Calculated properties

## amorphous InGaZnO4 (cooled at 270 K/ps), O atom (of a hydroxyl; neighbours Zn at 2.05 Å (which has 4 O), In at 2.22 Å (5 O), In at 2.25 Å (6 O); H at 0.966 Å; 0.97 Å from the defect) at interstitial H (charge +1; as a hydroxyl; nearest metals Zn at 2.5 Å, In at 2.8 Å, In at 2.8 Å, Ga at 3.0 Å and In at 3.1 Å)
r2SCAN results
remark: not checked against measurements; a learned potential made the glass; without the cell's charged background, about 0.2 eV higher per unit of positive charge; with the core hole its sign may differ
initial-state ΔBE(O 1s) vs. the O mean in the defect-free film: 1.10 eV
initial-state chemical shift of the O 1s XPS binding energy from the same atom's defect-free value: 1.98 eV